{"formula": "free-standing (111)-cut slab of CaF₂-type CeO2 (Fm-3m) containing 5 cation planes", "case": "at -2% biaxial strain, bare", "xc": "r²SCAN+rVV10", "remark": "not checked against measurements", "mean nearest-neighbor cation–anion distance in cation layer 1 from the surface (two-face average) [Å]": 2.324, "mean nearest-neighbor cation–anion distance in cation layer 2 from the surface (two-face average) [Å]": 2.334, "mean nearest-neighbor cation–anion distance in cation layer 3 from the surface (two-face average) [Å]": 2.335}
{"formula": "rhenium (Re)", "sg": "P63/mmc, No. 194", "case": "in tension along [10-10], other stresses relaxed", "xc": "r2SCAN", "remark": "in r2SCAN the structure is unstable, or nearly so, even before it's strained", "transverse strain ε_[-12-10] under an applied tensile strain of 1% [%]": -0.4, "transverse strain ε_[-12-10] under an applied tensile strain of 2.5% [%]": -0.9, "transverse strain ε_[-12-10] under an applied tensile strain of 5% [%]": -1.5, "transverse strain ε_[-12-10] under an applied tensile strain of 7.5% [%]": -2.1, "transverse strain ε_[-12-10] under an applied tensile strain of 10% [%]": -2.6, "transverse strain ε_[-12-10] under an applied tensile strain of 12.5% [%]": -2.9}
{"formula": "amorphous 1:3:2 indium-gallium-zinc oxide", "case": "In atom (bonded to 5 O at 2.04 to 2.24 Å), defect-free, quenched sample 8", "xc": "LAK on r²SCAN geometries", "remark": "such values missed their lab check, which had only other elements; a learned potential made the glass", "quadrupole coupling constant C_Q of ¹¹⁵In [MHz]": 253}
{"formula": "Ni/Si-terminated NiSi(010) slab with Mg substituted for one of its top-layer Si atoms", "case": "axes b < a < c", "xc": "RPBE on rescaled rev-vdW-DF2 geometries", "remark": "the same calculation in rev-vdW-DF2 missed its lab check on pure metals", "substitutional energy of Mg at the Si site (μ_Mg and μ_Si from the pure solids) [eV]": -0.27, "impurity segregation energy, E(this site) − E(same site type 5.0 Å deep) [eV]": -1.02}
{"formula": "ruthenium aluminide (RuAl)", "sg": "Pm-3m, No. 221", "case": "random distribution of Si on the Al sublattice, 6.1 per 100 lattice sites, or 12% of the Al sites, atoms at rest, averaged over directions", "xc": "PBEsol + Kubo-Greenwood", "residual (zero-temperature) resistivity [micro-ohm cm]": 2.8, "residual resistivity per unit defect concentration [μΩ cm per % of sites]": 0.46}
{"formula": "gaseous NiCl2(cod)", "case": "name: dichloro(1,5-cyclooctadiene)nickel", "xc": "G0W0@ωB97X-D3(BJ)//ωB97X-D3(BJ)", "remark": "not checked against measurements", "IE of occupied level 7, numbered from the top with degenerate levels merged [eV]": 10.9, "IE of occupied level 8, numbered from the top with degenerate levels merged [eV]": 10.9, "IE of occupied level 9, numbered from the top with degenerate levels merged [eV]": 11.0, "IE of occupied level 10, numbered from the top with degenerate levels merged [eV]": 11.1, "IE of occupied level 11, numbered from the top with degenerate levels merged [eV]": 12.0, "IE of occupied level 12, numbered from the top with degenerate levels merged [eV]": 12.1}
{"formula": "ferroelectric orthorhombic hafnium oxide", "case": "N-Sc pair (N_{O}–Sc_{Hf}), charge +1, spin 1/2, on the O site with 3 Hf at a mean 2.10 Å, about C1 symmetry, nucleus: O with 1 N at 1.39 Å, 2 Hf at 2.20 to 2.41 Å and 1 Sc at 2.27 Å, 1.39 Å from the atom with the most spin", "xc": "HSE06", "remark": "the electron may be partly the host's own", "p-projected spin magnetization within the atom's PAW sphere [electrons]": 0.088}
{"formula": "low-cristobalite SiO2(101) with 4.9 NH2 per square nanometre", "case": "etch step (*O)3SiF + HCl(g) → (*O)2SiClF + *OH (HCl breaking the Si-O back bond), 1.63 nm² cell", "xc": "rev-vdW-DF2//r²SCAN+rVV10", "remark": "not checked against measurements; the surface is metastable, as it has a lower form", "ΔE_rxn from isolated reactants to product [eV]": 0.67, "net energy change from non-interacting reactants to product at the preferred site among those tested [eV]": 0.09}
{"formula": "HfZrO4", "sg": "Pc", "case": "Sr on Hf's site next to Ta on Hf's site, polar orthorhombic phase, Hf and Zr in alternate (001) planes, charge -2, spin 1/2, about C1 symmetry, nucleus: Ta with 7 O at 2.02 to 2.33 Å, part of the defect and with the most spin", "xc": "HSE06", "remark": "transition-metal guests' couplings missed their lab check; much of the isotropic part may be the PAW potential's error; the PAW potential made test molecules' isotropic parts too large; the orbital term is left out, and may be large; the isotropic part lacks core polarization; in a test radical the isotropic part was over 25% off the all-electron value", "isotropic part a_iso of the ¹⁸¹Ta hyperfine tensor [MHz]": -461}
{"formula": "near-interfacial O_i defect in an a-Al2O3/a-InGa3Zn2O8 stack", "case": "0.2 Å into the amorphous Al2O3 from interface 1, bonded to 1 Ga + 1 O at charge +1, bonded to 2 Ga + 1 Zn at charge -2", "xc": "HSE06", "remark": "one site in one model; a metastable level; its depth differs with its charge; this method missed its lab check", "defect level (0/-1) above EV of a-InGa3Zn2O8 [eV]": 2.59, "EC − Et (0/-1, a-InGa3Zn2O8) [eV]": 0.27, "defect level (0/-1) above EV of a-Al2O3 [eV]": 2.32, "EC − Et (0/-1, a-Al2O3) [eV]": 3.11, "defect level (-1/-2) above EV of a-InGa3Zn2O8 [eV]": 1.86, "EC − Et (-1/-2, a-InGa3Zn2O8) [eV]": 1.01}
{"formula": "gaseous OiPr", "case": "name: isopropoxyl radical", "xc": "binary-encounter-Bethe (BEB) theory on G0W0 levels//ωB97X-D3(BJ)", "remark": "not checked against measurements", "peak position of the electron-impact ionization cross section [eV]": 80}
{"formula": "4H-SiC with SiO2 films on its polar faces (model 4)", "case": "C atom (bonded to 1 C at 1.65 Å and 3 Si at 1.89 to 2.00 Å; 2.1 Å from the defect's centre; 1.3 Å into the 4H-SiC from the interface at the Si face (0001) of 4H-SiC) at a regular C-C bond with added 2 F (charge -2; 0.2 Å into the amorphous SiO2 from the interface at the Si face (0001) of 4H-SiC) in a stack", "xc": "PBEsol ΔSCF on HSE06 geometries", "remark": "atoms' shifts narrowly missed their lab check; one small model of the interface; the passivant doesn't stay bonded at the defect", "C 1s core-level shift relative to the mean binding energy inside defect-free 4H-SiC [eV]": -0.39, "initial-state contribution to the C 1s core-level shift relative to the mean line position inside defect-free 4H-SiC [eV]": -0.47, "core-hole relaxation contribution to the C 1s chemical shift vs. the defect-free 4H-SiC interior average [eV]": 0.08}
{"formula": "Mo3Si", "sg": "Pm-3n", "case": "Sn on Mo's site", "xc": "RPBE on r²SCAN geometries", "remark": "not checked against measurements", "Sn impurity formation energy, referenced to bulk Sn and bulk Mo [eV]": 3.22}
{"formula": "amorphous 1:1:4 indium-gallium-zinc oxide", "case": "O atom (neighbours Zn at 1.95 Å (which has 4 O), Zn at 1.95 Å (4 O), Zn at 1.98 Å (3 O), Zn at 2.03 Å (4 O); 2.63 Å from the defect) at an O vacancy (charge +1; the missing O was bonded to 4 Zn; nearest metals Zn at 1.8 Å, Zn at 2.1 Å, Zn at 3.1 Å, Zn at 3.2 Å and In at 3.4 Å)", "xc": "HSE06 on r²SCAN geometries", "remark": "a learned potential made the glass; it may ionize in a larger cell; this form is never the stable one in HSE06", "s-projected atomic spin population (PAW sphere) [electrons]": 0.009, "p-projected spin density integrated over the atomic PAW sphere [electrons]": 0.050}
{"formula": "(0001)-oriented α-Al2O3 with its surface hydroxylated to 15.3 bridging OH per nm²", "case": "surface O atom (bonded to H and Al, and to Ga of the adsorbate; donating 2 H bonds to O; 0.2 Å above the adsorbate-free surface's top heavy atom) beside intact adsorbed GaBr3, coverage 0.73 per nm²", "xc": "HSE06 ΔSCF on r²SCAN+rVV10 geometries", "remark": "its lab check passed, but had no case like this", "O 1s BE (vs. E_vac of the adsorbate-free surface, one-point calibration to experiment) [eV]": 536.50, "O 1s core-level shift with respect to the substrate line [eV]": 2.34}
{"formula": "amorphous In-Ga-O with In:Ga = 2:1", "case": "In atom (bonded to 5 O and 1 H; to 6 O without the defect; 1.86 Å from the defect) at an O vacancy holding one H (charge +1; as H on metal; the missing O was bonded to 2 In and 2 Ga; nearest metals In at 1.9 Å, Ga at 2.0 Å, In at 2.1 Å, Ga at 2.9 Å and Ga at 3.6 Å)", "xc": "r2SCAN", "remark": "such values missed their lab check, which had only other elements; a learned potential made the glass; includes a lasting rearrangement of the glass", "quadrupole coupling constant C_Q of ¹¹⁵In [MHz]": 149, "EFG asymmetry parameter η": 0.70}
{"formula": "bare Pt(111)", "case": "surface Pt atom (bonded to 9 Pt, and to Cl and Ta of the adsorbate; 0.2 Å above the adsorbate-free surface's top heavy atom) beside the adsorbed product of the step TaCl5 → TaCl4* + Cl*, coverage 0.94 per nm²", "xc": "r²SCAN on r²SCAN+rVV10 geometries", "remark": "the program warned about the relaxation's electronic state; the product may have lower forms", "Bader charge on Pt in the ground state [e]": -0.03, "Pt Bader charge (core-hole state, incl. hole charge) [e]": 0.03}
{"formula": "freestanding (100)-oriented ZrO2 thin film 6 cation layers thick, cut from the ferroelectric orthorhombic Pca2_1 phase", "case": "polar axis c, 1×2 cell, bare, doped with 1 Al for Zr and 1 F for O per 51 Å² cell, dopants in the outermost cation layer", "xc": "r²SCAN+rVV10", "remark": "not checked against measurements; the doped film is only metastable", "minimum Al–F distance [Å]": 3.47, "bond-vector change averaged over bonds far from the dopants [Å]": 0.02}
{"formula": "O_i near the SiO2/Si-strained Si0.75Ge0.25(001) interface", "case": "2.5 Å into the Si0.75Ge0.25 from interface 1, bonded to 2 Si at charge 0", "xc": "HSE06", "remark": "one site in one model", "total spin magnetization in charge state 0 [Bohr magnetons]": 0.00, "nearest-neighbour distance of the O atom (O–Si), q = 0 [Å]": 1.625, "IAO partial charge on O (charge state 0) [e]": -0.90}
{"formula": "amorphous phase of Hf2Si2O5N2", "case": "reaction Si-N + HCl → Si-Cl + H-N of one molecule with one Si-N bond, lowest found in a search over such bonds", "xc": "PBE0-D3(BJ) on r²SCAN+rVV10 geometries", "remark": "barely checked against measurements; a learned potential made the glass; probably about 0.2 eV too low, to judge by coupled cluster on molecules; the search is unsure in glasses with a metal; the molecule may have easier ways to react; the attacked bond doesn't fully break", "reaction barrier measured from the free molecule and the empty glass [eV]": 0.77}
{"formula": "(0001) face of beta-Si3N4 carrying 6.0 NH2 and 6.0 NH groups per square nanometer", "case": "etch step (*N)2SiF2 + CHF3(g) → (*N)SiF3 + *N(CHF2) (CHF3 breaking the Si-N back bond; once the site has reacted with 1 HF; the site also has a dative bond to *NH2), 1.50 nm² cell", "xc": "r²SCAN+rVV10", "remark": "not checked against measurements", "adsorption energy E_ads before reaction (negative = exothermic) [eV]": -0.50, "ΔE_rxn from isolated reactants to product [eV]": 0.01}
{"formula": "the aqueous cleavage of the Si-O bond of Si(CH2OH)(OH)2-OSiH3 (a cluster model of a low-k film or a silane's monolayer) by water", "case": "3 further explicit waters, in pure water, associative path", "xc": "LC-ωPBE-D3(BJ)/SMD//B3LYP-D4", "remark": "this method missed its lab check", "effective activation Gibbs energy at 25 °C (maximum rise above the lowest preceding minimum, reactants included) [kJ mol⁻¹]": 80.0, "lg(k/s⁻¹) per bond from Eyring theory in pure H2O at 25 °C": -1.2}
{"formula": "Σ3 (110) twist grain boundary in bcc Mo", "case": "pulled along its normal at 0 K with the lateral lattice held, 39-site bicrystal 2.7 Å across at its narrowest with boundaries 15 Å apart, 450 eV cutoff, strain counted from the clean bicrystal's length, tension positive", "xc": "PBEsol", "remark": "not fully relaxed", "normal stress σ at a strain of 19.5% [GPa]": 25.7, "normal stress σ at a strain of 21% [GPa]": 27.8}
{"formula": "gas-phase formation of W(NH2)2Cl4 and HCl from W(NH2)Cl5 and NH3 by protonolysis", "xc": "r²SCAN-D4//ωB97X-D3(BJ)", "remark": "the same calculation in ωB97M-V missed its lab check on activation energies", "enthalpy of the singlet transition state relative to the separated reactants at 298 K [kJ mol⁻¹]": 25.4}
{"formula": "tantalum hemicarbide (Ta2C)", "sg": "P-3m1, No. 164", "case": "Y atom occupying a Ta lattice site (Y_{Ta}), rich limits set by the pure elements or spontaneous vacancies, ignoring other compounds", "xc": "RPBE on r²SCAN geometries", "remark": "not checked against measurements", "defect formation energy of dissolved Y, Ta-rich chemical potentials, bulk Y reference [eV]": 2.02, "defect formation energy of dissolved Y, C-rich chemical potentials, bulk Y reference [eV]": 1.03}
{"formula": "uncoated rutile-phase SnO2(110)", "case": "ordered monolayer of the amine C12H27N (R-NH2 → RNH2*, R = dodecyl), 2.33 molecules per nm², 1 per cell", "xc": "rev-vdW-DF2", "remark": "sensitive to the slab's thickness", "gauche defect count of the molecular tails [per cell]": 0, "average number of bonds to the surface [per molecule]": 1, "bond distance between the adsorbate N and the surface Sn [Å]": 2.25}
{"formula": "aqueous cleavage of the Si-P bond of SiF3-PH2 (a cluster model of phosphorus-doped silicon) by F⁻", "case": "3 further explicit waters, etchant at 1 mol/L, associative path", "xc": "LC-ωPBE-D3(BJ)/SMD//B3LYP-D4", "remark": "this method missed its lab check", "G(reactant complex) − G(separated reactants) at 25 °C [kJ mol⁻¹]": 38.1, "relative Gibbs energy of intermediate 1 (adduct, 25 °C, separated reactants = 0) [kJ mol⁻¹]": -20.8, "ΔG_TS2 relative to the free reactants (Si-O bond forming, T = 25 °C) [kJ mol⁻¹]": 0.1, "ΔG(separated reactants → adduct Int2) at 25 °C [kJ mol⁻¹]": -8.3, "ΔG of TS3 vs. separated reactants (Si-P bond breaking, 3 H transfers, 25 °C) [kJ mol⁻¹]": 31.3, "ΔG of the product complex vs. separated reactants (25 °C) [kJ mol⁻¹]": -98.1}
{"formula": "h-boron nitride", "sg": "P63/mmc, No. 194", "case": "N-vacancy pair (N_{B}–V_{B}), at the measured lattice, charge +1, spin 1, about C2v symmetry, nucleus: N with 2 N at 1.36 to 1.39 Å, part of the defect and with the most spin, mean of 2 alike", "xc": "r²SCAN on HSE06 geometries", "CQ(¹⁴N) [MHz]": 4.45, "spin density integrated over the atom's Voronoi cell [electrons]": 0.602}
{"formula": "amorphous 5:1:6 indium-gallium-zinc oxide", "case": "O atom (bonded to 3 In; 3.25 Å from the defect) at an O vacancy holding one H (charge -1; as H on metal; the missing O was bonded to 2 In and 1 Ga; nearest metals Ga at 1.6 Å, In at 1.7 Å, In at 2.4 Å, Zn at 3.3 Å and Zn at 3.7 Å)", "xc": "HSE06 on r²SCAN geometries", "remark": "such values missed their lab check; a learned potential made the glass; it may ionize in a larger cell; metals trap two of the electrons, and in HSE06 such forms are almost never as stable as charge +1", "C_Q (e²qQ/h) of ¹⁷O [MHz]": 4.65}
{"formula": "tetragonal (P42/nmc) ZrO2 with La on 6.25% of the cation sites, compensating vacancies on 1.56% of the O sites and uncompensated vacancies on 3.12% of the O sites", "case": "stress-free, one quasi-random Zr30La2O61 cell", "xc": "r²SCAN+rVV10", "average bond distance of O to its bonded neighbors [Å]": 2.159}
{"formula": "clean (100) surface of MgO", "case": "one impact of a neutral 5 eV H atom, incident along the normal, on a line that passes 1.09 Å from O at the top and 1.11 Å from Mg at the top, slab at 0 K, at the moment of the greatest force on the projectile", "xc": "r2SCAN", "remark": "not checked against measurements; one trajectory, not a mean", "potential energy referenced to the undisturbed surface and a distant projectile [eV]": 3.20}
{"formula": "otherwise H-covered Si(110)", "case": "band of the bend of H bonded to two Si (one mode per cell) at the reacting site after the step SiH3* → SiH* + H2(g) (at two bonded surface atoms (Si-SiH3 and Si-H)), 1.3 nm² cell", "xc": "rev-vdW-DF2", "remark": "not checked against measurements; the product may have lower forms", "out-of-plane IR intensity per cell [km/mol]": 1.5}